HSE06@PBE gives Sr2ZrHfO6 in P4/mmm, No. 123 (at the lattice parameters of Ba2ZrHfO6) a computed smallest valence-to-conduction band gap at the same k-point of 5.283 eV.
PBE+D3(BJ) predicts that HgAgBrI in P3m1, No. 156 (P = 1.5 GPa) (remark: doubtful) has a density of states N(E) averaged over approximately E_F ± 0.4 eV of 0.512 states/eV per atom.
PET-OMat-S (machine-learned potential) predicts that Nd2SbO2 in I4/mmm, No. 139 (+1% biaxial strain parallel to (110)) has an energy relative to the unstrained structure of 1.891 meV atom⁻¹ and an average in-plane normal stress (+ tensile, − compressive) of 1.343 GPa.
revTPSS gives ZrRh in Pm-3m a density of states N(E) averaged over approximately E_F ± 0.2 eV of 0.931 states/eV per atom and an average band velocity magnitude at E_F of 5.617 10⁵ m/s.
GGA-PBEsol gives B8 BaO (-0.8% strain applied along the [1-100] axis) a V/N of 20 Å3/atom.
GGA-PBEsol predicts that Mg4Zn3O7 in R-3m, No. 166 (+3% strain along [1-100], no Poisson relaxation) has a computed smallest valence-to-conduction band gap at the same k-point of 1.771 eV.
PBE+D3(BJ) predicts that InAlN2 in P-4m2, No. 115 has a second-order elastic constant C13 of 129.2 GPa, a second-order elastic constant C33 of 218.6 GPa, a second-order elastic constant C44 of 107.8 GPa, a VRH Poisson's ratio of 0.288, a calculated Vickers hardness (empirical relation) of 11.88 GPa and a polycrystalline longitudinal sound velocity of 6.968 km/s.
PET-OMAD-S (machine-learned potential) gives ZrSiC2 in P3m1, No. 156 (P3m1 ordering, 12% unlike pairs) a ΔE relative to the P63mc configuration of -71.67 meV atom⁻¹.